The etch step H2O2(g) → H2O (near the surface, with no covalent bond to it) + O (on the site's own Si and its neighbour Si), with the surface's Si-Si (the named bond) parted (the first reaction of H2O2 near the Si-Si chain bond of (*Si)(*SiH)SiF2; once the site has reacted with 1 HF) on Si(110), with one H on each top Si atom (1.25 nm² cell) was studied in HSE06-D3(BJ)//r²SCAN+rVV10 with a ωB97M-V cluster correction (remark: not checked against measurements), where its binding energy of the reactant to the surface (negative if bound) equals -0.31 eV and its product energy relative to the separated reactants equals -5.74 eV.
gaseous CF3CF2CH3 (name: 1,1,1,2,2-pentafluoropropane) was studied in binary-encounter-Bethe (BEB) theory on Hartree-Fock orbitals with an ωB97M-V threshold (remark: not checked against measurements; its ionization threshold is unsure), where its electron energy E$_{max}$ at peak ionization cross section equals 116 eV.
Within LDA, the perovskite compound LaScO$_{3}$ (P21/m phase, (001) film, biaxial strain of -1%) (remark: not checked against measurements) is found to have a strain energy relative to the unstrained cell of 11.4 meV per formula unit and an average in-plane stress (tensile positive) of -3.1 GPa.
An O atom (bonded to 2 In and 1 Zn at 1.97 to 2.10 Å) in InGaZnO$_{4}$ with an amorphous structure (quenched sample no. 6, free of defects) was studied in HSE06 on r²SCAN geometries (remark: such values missed their lab check; a learned potential made the glass), where its nuclear quadrupole coupling constant C_Q of ¹⁷O equals 4.15 MHz.
Within LAK + Boltzmann transport with a constant relaxation time, CaAuIn$_{2}$ [Cmcm] (structure optimized with r2SCAN, axes chosen so that b > c > a) (remark: the same calculation in r2SCAN missed its lab check on Hall coefficients for a constant mean free path) is found to have a weak-field ordinary Hall coefficient at 295 K with the magnetic field along the a axis of 2.50 ×10⁻¹⁰ m³/C, an initial slope dρ_H/dB of the ordinary Hall resistivity for B ∥ b at 295 K (negative if electron-like) of 4.80 ×10⁻¹⁰ m³/C, a normal Hall coefficient at 295 K in a weak magnetic field parallel to c (negative for n-type conduction) of 4.23 ×10⁻¹⁰ m³/C and an orientationally averaged weak-field ordinary Hall coefficient at 295 K of 3.84 ×10⁻¹⁰ m³/C.
Within r²SCAN+rVV10, a lone Co ad-atom on Cu(100) (unreacted with the surface) (remark: this method missed its lab check) is found to have an E$_{bind}$ vs. free atom (> 0 if bound) of 3.41 eV.
A $\mathrm{Mn_{i}}$ center in NiSi [Pnma] was studied in PBEsol on r²SCAN geometries (remark: not checked against measurements; it pushes an atom of Ni off its site), where its solution energy of Mn relative to bulk Mn equals 1.15 eV.
The band of the twist of NH2 bonded to Hf and Si (mixed with the rock of NH2 bonded to Hf and Si; one mode per cell) at the reacting site after the step N-H* + Hf(NEtMe)4 → N-Hf(NEtMe)3* + HNEtMe on α-cristobalite SiO$_{2}$(101) at a coverage of 4.9 NH$_{2}$ nm⁻² (1.6 nm² supercell) was studied in PBEsol (remark: not checked against measurements; one of several forms of this termination; the product may have lower forms), where its I$_{IR}$ per cell (E ⊥ surface) equals 10 km/mol.
An H atom (of a hydroxyl; nearest O at 0.988 and 1.78 Å; its O has In at 2.18 Å (which has 6 O), In at 2.21 Å (5 O), In at 2.24 Å (6 O)) at interstitial H (charge +1; as a hydroxyl; nearest metals In at 2.5 Å, In at 2.6 Å, In at 2.8 Å, In at 2.9 Å and In at 2.9 Å) in amorphous InGaO_x (In/Ga = 3/1) was studied in HSE06 on r²SCAN geometries (remark: such values missed their lab check, which had only other elements; a learned potential made the glass), where its ²H C_Q equals 0.229 MHz and its quadrupole asymmetry parameter η equals 0.05.
AlMe3 adsorbed on amorphous Al2O3 with 7.2 OH per nm² (molecular adsorption, coverage 0.90 nm⁻²) was studied in ωB97M-V//r²SCAN+rVV10 (remark: not checked against measurements; one small patch, and a learned potential made the glass; the surface is metastable, as it has a lower form; at best metastable, as a reacted form is lower in r2SCAN+rVV10; a bond of the surface opens), where its energy of adsorption from one-half of an isolated hexamethyldialuminum molecule equals -1.41 eV.
InGaZnO4 (R3m) with Ti on 6.25% of the In sites (7.7×10²⁰ cm⁻³) (crystal with Ga and Zn in separate layers, periodic array of neutral dopants, at the undoped r2SCAN lattice, no spin-orbit coupling) was studied in TASK on r²SCAN geometries (remark: the same calculation in HSE06 missed its lab check; dopant states pin the Fermi level, so the carrier count is an estimate), where its computed E$_{g}$(doped) − E$_{g}$(undoped), taken between host-like band edges equals 0.000 eV.
An O atom (bonded to 2 In and 1 Ga; 2.21 Å from the defect) at interstitial H (charge +1; as a hydroxyl; nearest metals In at 2.6 Å, In at 2.6 Å, Ga at 2.7 Å, In at 3.1 Å and Zn at 3.2 Å) in amorphous oxide with a metal composition of In:Ga:Zn = 10:1:1 was studied in HSE06 on r²SCAN geometries (remark: such values missed their lab check; a learned potential made the glass), where its nuclear quadrupole coupling constant C_Q of ¹⁷O equals 3.96 MHz.
Within PBEsol + Boltzmann transport with a constant mean free path, Pd$_{5}$GaAs [P4/mmm] (geometry optimized at the r²SCAN level) (remark: not checked against measurements) is found to have a three-axis-averaged transverse orbital Δρ/ρ(0) at Bℓ = 100 T nm (ℓ the mean free path) of 1.3 %, a three-axis-averaged transverse orbital Δρ/ρ(0) at Bℓ = 1000 T nm (ℓ the mean free path) of 44 %, an orbital Δρ$_{∥}$/ρ$_{0}$ averaged over three axes at Bℓ = 100 T·nm of 0.30 % and an orbital Δρ$_{∥}$/ρ$_{0}$ averaged over three axes at Bℓ = 1000 T·nm of 8.6 %.
The etch step *OH + *OH → *O + H2O(g) (H2O forming from OH and a neighbouring OH; once the site has reacted with 2 HF) on bare amorphous HfO2 (1.19 nm² cell) was studied in RPBE//r²SCAN+rVV10 (remark: not checked against measurements; one patch of a glass that a learned potential made; the initial surface may have a lower form), where its energy change of reaction through to fully separated products equals 1.38 eV and its reaction energy excluding product desorption equals 0.85 eV.
Within rev-vdW-DF2, CCHCH2CO adsorbed on Ru(0001) is found to have a net Bader charge of the adsorbate of -0.97 e, an adsorption-induced work function change at a coverage of one adsorbate per 1.02 nm² of -0.38 eV and a highest harmonic vibrational frequency of the adsorbate of 3054 1/cm.
Within scalar-relativistic r²SCAN, a two-atom system of uncharged V and Pt in free space (unrestricted formalism, lowest electronic state obtained) is found to have a mean-square total spin ⟨S²⟩ at a distance of 0.7 Å of 3.77, a mean-square total spin ⟨S²⟩ at a distance of 0.8 Å of 3.78, a mean-square total spin ⟨S²⟩ at a distance of 0.9 Å of 3.78, a mean-square total spin ⟨S²⟩ at a distance of 1 Å of 3.78, a mean-square total spin ⟨S²⟩ at a distance of 1.1 Å of 3.78 and a mean-square total spin ⟨S²⟩ at a distance of 1.2 Å of 3.77.